Computed values

Formula & Space group & Case & Theory & Remark & Result \\
\hline
baddeleyite-type hafnium(IV) oxide & - & Os at the Hf position, charge +1, spin 3/2, about C1 symmetry, nucleus: Os with 6 O at 1.89 to 2.05 Å, part of the defect and with the most spin & DFT-HSE06 & - & net spin on the atom (in its Voronoi cell) 2.133 electrons; net s spin on the atom (in its PAW sphere) 0.117 electrons; net p spin on the atom (in its PAW sphere) 0.018 electrons; net d spin on the atom (in its PAW sphere) 2.128 electrons; net f spin on the atom (in its PAW sphere) -0.016 electrons \\
HfZrO$_{4}$ (hafnium zirconate) & Pc & Ga at the Hf position neighboring Si at the Hf position, polar orthorhombic phase, Hf and Zr in alternate (001) planes, charge 0, spin 1/2, about C1 symmetry, nucleus: Hf with 7 O at 2.10 to 2.27 Å, 3.61 Å from the atom with the most spin & DD-PBE0 on HSE06 geometries & a lower, rearranged state exists & net spin on the atom (in its Voronoi cell) 0.000 electrons \\